trigonal Al1 La1 O3 (P3m1)
functional: HSE
calculated energy gap: 3.5 eV
experiment: Al1 La1 O3 (amorphous): band gap = 5.6 eV